Simulation summary

DFT (PBE) predicts that a neutral Pt vacancy in LiMg2Pt [Fm-3m] (32-atom cell, from the pure elements) (remark: doubtful: it includes the strain energy of another functional's geometry) has a defect formation energy of 2.88 eV.

PET-MAD-S 1.6+D3(BJ) (machine-learned potential) gives a nanosheet of beta-GaSe [P6_3/mmc] (3 layers) a cleavage energy of 0.31 J/m2.